Calculated properties

GGA-PBEsol gives Sc2ZnVO6 [P1] a theoretical highest occupied to lowest unoccupied eigenvalue gap of 0.071 eV.